DD-PBE0 on HSE06 geometries predicts that a nearest-neighbor As_{Ga}–Va_{Ga} pair in zinc-blende gallium arsenide (charge -2, spin 1/2, about Cs symmetry, nucleus: Ga with 4 As at 2.45 to 2.46 Å, 10.23 Å from the atom with the most spin, mean of 2 alike) (remark: the isotropic part lacks core polarization) has an A_iso(⁶⁹Ga) of 56.2 MHz and an axial hyperfine coupling constant b of ⁶⁹Ga (with A∥ = a + 2b) of 1.33 MHz.
PBEsol (partly with r2SCAN force constants) + T-matrix and Boltzmann transport gives Ir on Si's site in beta-Si3N4 in P63/m (charge +1, no free-carrier scattering, 1e20 defects/cm³, averaged over directions) (remark: the same calculation in r2SCAN missed its lab check on dopants that give free carriers; the defect's scattering is probably a little low; this method makes the pure crystal's conductivity far too high) a 1/κ_defective − 1/κ_pristine at room temperature of 16 m K/kW.
hybrid DFT (HSE06) gives the Pt_{Ti} defect in antiferrodistortive strontium titanate (net spin 0 μB at charge 0 and 1 μB at charge -1) (remark: depends on the cell's size; may include a distortion of the host itself) a trap level E_t − E_v (0/−) of 3.27 eV and a trap depth E_c − E_t (0/−) of 0.08 eV.
binary-encounter-Bethe (BEB) theory on Hartree-Fock orbitals with an ωB97M-V threshold predicts that gaseous TeH(NiPr2) (name: (diisopropylamido)hydridotellurium) (remark: not checked against measurements) has an electron impact energy at maximum σ_ion of 70 eV.
PBEsol (partly with r2SCAN force constants) + T-matrix gives the Li_{Ga} defect in beta-gallium oxide in C2/m, no. 12 (tetrahedral Ga site, charge -2) (remark: not checked against measurements; the defect's scattering is probably a little low; a charged defect's resonance can depend on the cell's size; the change in the bonds probably reaches beyond the atoms calculated) a frequency of the lowest phonon-scattering resonance, sharp or broad, determined from scattering phase shifts of 5.1 THz.
rev-vdW-DF2 gives an ordered monolayer of the carboxylic acid C7H5F9O2 (R-COOH → RCOO* + H*, R = 1H,1H,2H,2H-perfluorohexyl, H* on a surface anion) on bare GaN(10-10) (3.04 molecules per nm², 1 per cell) a number of gauche defects in the chains of 0 per cell, a mean number of surface anchoring bonds of 2 per molecule and an avg. bond length, adsorbate O to substrate Ga of 1.99 angstrom.
r2SCAN+rVV10 predicts that the band of the symmetric Si-O stretch of OH bonded to Si (one mode per cell) at the reacting site after the step O-H* + SiMe3Cl → O-SiMe3* + HCl on amorphous SiO₂ surface with 4.1 OH groups per nm² (1.5 nm² cell) (remark: one small patch, and a learned potential made the glass; the product may have lower forms) has a bond length averaged over the stretching bonds of 1.623 angstrom, a longitudinal interatomic force constant (Cartesian IFC) of the bond of 26.7 eV/Å² and a fraction of the band's vibrational character from the assigned motion of 64 %.
harmonic transition-state theory on RPBE//rev-vdW-DF2 predicts that CCCH₂O(ads) → CH₂CC(ads) + O(ads) on the Ir(100) surface has a log10 of the forward rate constant in s⁻¹ at 200 °C of 6.0, a log10 of the forward rate constant in s⁻¹ at 300 °C of 7.4, a log10 of the forward rate constant in s⁻¹ at 400 °C of 8.3 and a common logarithm of the rate constant of the back reaction in s⁻¹ per site, at 300 °C and unit coverages of 2.0.
RPBE//rev-vdW-DF2 gives (CH₃)₂NNH₂(ads) → CH₃N(CH₃)NH(ads) + H(ads) on the Pt(111) surface an activation barrier relative to the adsorbed reactant of 1.17 eV and a transition-state energy referenced to the vapor-phase reactant of 0.56 eV.
r2SCAN+rVV10 gives the band of the antisymmetric Hf-O stretch of O bonded to two Hf (one mode per cell) at the reacting site before the step (O)2HfCl2* + H2O → (O)2HfCl(OH)* + HCl (earlier: HfCl4 binds at O-H and loses Cl as HCl, then the grafted group loses Cl as HCl to another O-H) on hydroxylated monoclinic HfO2(-111), with 2.3 terminal OH and 2.3 bridging OH per nm² (1.3 nm² cell) (remark: such values missed their lab check in r2SCAN+rVV10) an ω_harm of 768 cm⁻¹ and a harmonic vibrational frequency upon H-to-D isotopic substitution of 768 cm⁻¹.
LAK with a full core hole on r2SCAN geometries gives an O atom (neighbours Ga at 1.86 Å (which has 4 O), Ga at 1.86 Å (4 O), In at 2.19 Å (5 O); 3.72 Å from the defect) at an O vacancy (charge 0; the missing O was bonded to 1 In and 2 Ga; nearest metals Ga at 1.6 Å, In at 1.7 Å, Ga at 1.9 Å, Ga at 3.0 Å and Ga at 3.4 Å) in amorphous indium gallium oxide with an atomic In:Ga ratio of 1:2 (1 eV broadening, energy scale calibrated to ZnO's measured peak) (remark: such values missed their lab check; a learned potential made the glass) a leading-edge position of the O K-edge XAS at σ_abs = 0.25 Mb of 532.27 eV, a centre of gravity of the oxygen K-edge X-ray absorption spectrum over 528–548 eV of 538.73 eV, an energy position of peak 1 of 4 in the O K-edge X-ray absorption near-edge structure of 533.6 eV, an O K-edge photoabsorption peak location (no. 2 of 4) of 537.6 eV, an O K-edge XAS peak energy E_peak (3rd of 4) of 541.7 eV and an O K-edge XANES peak energy (peak 4 of 4) of 545.8 eV.
DFT (r2SCAN) gives interstitial C next to interstitial H in C in Fd-3m (charge 0, Cs symmetry, local vibrational mode: the 2nd highest of 7, shared by the defect's C and H) a harmonic frequency shift on replacing the defect's hydrogen with deuterium of -14.5 cm⁻¹, a H/D wavenumber ratio in the harmonic approximation on deuteration of the defect of 1.008, a harmonic vibrational frequency shift on substituting ¹³C for the defect's ¹²C of -18.3 cm⁻¹ and a ¹²C→¹³C isotope shift of the harmonic frequency for one C atom 1.31 Å from the defect's C of -27.7 cm⁻¹.
harmonic transition-state theory on optB88-vdW//rev-vdW-DF2 gives the reaction HF* → F* + H* on Al/Ir-terminated IrAl(110) precovered with 11.7 F per nm² (1.02 nm² cell) (remark: the same calculation in rev-vdW-DF2 missed its lab check on clean surfaces' barriers; the layer has a lower arrangement that the search missed; the surface itself rearranges; counts from the reactant's rearranged layer; the top may be too high, as its layer is in a higher form than the reactant's; may include a further rebuilding of the surface; any barrier to entering the layer is left out) a base-10 logarithm of the reaction probability per incident gas molecule at 300 °C, if not blocked by the layer of -2.9.
RPBE ΔSCF on r2SCAN+rVV10 geometries predicts that a C atom (in C8H13Pt; bonded to 3 H and Pt; one of 2 alike) of the adsorbed product of the step Pt(MeCp)Me3 → Pt(MeCp)Me2* + Me* on bare Al(111) (coverage 0.91 per nm²) (remark: its lab check passed, but had no case like this; the product may have lower forms) has a BE(C 1s) relative to the Fermi edge with single-line experimental calibration of 283.88 eV.
r2SCAN on HSE06 geometries gives a nearest-neighbor C_{B}–Va_{N} pair in cubic boron nitride (charge +1, spin 1/2, about C3v symmetry, nucleus: C with 3 N at 1.47 Å, part of the defect and with the most spin) a spin-up minus spin-down electron count in the atom's Voronoi cell of 0.562 electrons.
HSE06 on r2SCAN geometries predicts that an O atom (bonded to 2 Ga and 1 Zn; 2.83 Å from the defect) at interstitial H (charge -1; as H on metal; nearest metals Ga at 1.6 Å, Ga at 2.7 Å, Zn at 3.0 Å, Zn at 3.0 Å and Ga at 3.1 Å) in amorphous gallium zinc oxide with an atomic Ga:Zn ratio of 2:1 (remark: such values missed their lab check; a learned potential made the glass; usually not the lowest form at this charge) has a ¹⁷O NMR quadrupolar coupling parameter C_Q of 5.65 MHz.
non-spin-polarized r2SCAN+rVV10//rev-vdW-DF2 gives the reaction Co(acac)* → Co* + acac* on CoSi2(110) (acac: acetylacetonate) (remark: the same calculation in rev-vdW-DF2 missed its lab check; these minima needn't be the lowest) a forward barrier height from the neighboring reactant-side minimum to the saddle point of 0.310 eV and a reverse E_a from the product-side minimum next to the TS of 0.054 eV.
G0W0@ωB97X-D3(BJ)//ωB97X-D3(BJ) predicts that gaseous Sn(NHMe)4 (name: tetrakis(methylamido)tin) (remark: not checked against measurements) has an ionisation energy of occupied level 14, counted from the highest, degenerate levels grouped of 16.3 eV, an ionisation energy of occupied level 15, counted from the highest, degenerate levels grouped of 17.2 eV, an ionisation energy of occupied level 16, counted from the highest, degenerate levels grouped of 21.2 eV, an ionisation energy of occupied level 17, counted from the highest, degenerate levels grouped of 21.6 eV and an ionisation energy of occupied level 18, counted from the highest, degenerate levels grouped of 26.6 eV.
hybrid DFT (HSE06) predicts that the Hg_{Ge} defect in alpha-germanium (at the measured lattice, charge 0, spin 1, about C3v symmetry, nucleus: Ge with 4 Ge at 2.44 to 2.46 Å, 4.01 Å from the atom with the most spin, mean of 6 alike) (remark: the ground state is unsure; probably depends on the cell's size; sensitive to the k-mesh; the isotropic part lacks core polarization) has a smallest-magnitude principal value of the ⁷³Ge hyperfine tensor of 0.49 MHz, a ⁷³Ge principal hyperfine coupling constant of intermediate magnitude of 0.82 MHz and a largest-magnitude principal value of the ⁷³Ge hyperfine tensor of -2.44 MHz.
r2SCAN + T-matrix and Boltzmann transport gives the Cu_{Si} defect in 4H-silicon carbide (4H polytype, hexagonal (h) Si site, charge -2, 1 unpaired electron, no free-carrier scattering, averaged over directions) (remark: this method missed its lab check on dopants that give free carriers; the defect's scattering is probably a little low; leaves out scattering by the defect's spin or reorientation; rough, as its electronic state depends on the k-points; sensitive to a small gap between the defect's levels) a defect concentration for a 10% reduction in lattice thermal conductivity at room temperature of 1.7e+18 cm^-3 and a defect concentration for a 50% reduction in lattice thermal conductivity at room temperature of 4e+19 cm^-3.
r2SCAN on HSE06 geometries gives the Os_{Al} defect in corundum (alumina) (charge +2, spin 3/2, about C3 symmetry, nucleus: Al with 6 O at 1.84 to 1.96 Å, 3.33 Å from the atom with the most spin, mean of 3 alike) (remark: the isotropic part lacks core polarization) an isotropic hyperfine parameter a for ²⁷Al of 3.70 MHz and a ²⁷Al dipolar hyperfine coupling b (A_∥ = a_iso + 2b) of 0.86 MHz.
rev-vdW-DF2 gives the band of the Si-H stretch of SiH3 bonded to Si (the higher in wavenumber of 2 such; one mode per cell) at the reacting site after the step Si2H6(g) → Si2H5* + H* (at the two atoms of one dimer (bare Si and bare Si)) on clean Si0.25Ge0.75(001)-2×1 (2.5 nm² cell) (remark: not checked against measurements; the product may have lower forms) an absolute IR intensity A per cell (E-field perpendicular to the surface) of 4.0 km/mol.
DFT (r2SCAN) predicts that Zr at the coincidence interface of Ru(0001) with Ti-terminated TiN(111) (one solute atom per 1.01 nm², matched at 16:13 surface cells, rotated by 13.9°, TiN strained by 0.3% and 0.3%) (remark: not checked against measurements; an idealized interface, with no sites tried inside the TiN; the conductor would break within itself first) has a surface segregation energy, substitutional solute in bulk Ru to the Ru fracture surface, negative if bound of -1.59 eV.
ωB97X-D3(BJ) predicts that the gas-phase insertion WH2Cp2 + SiHCl → WH(SiH2Cl)Cp2 has an entropy of activation at 298 K with respect to the free reactants (singlet channel, 1 bar standard state) of -169.6 J/(mol K) and a ΔZPVE from the separated reactants to the singlet TS of 5.7 kJ/mol.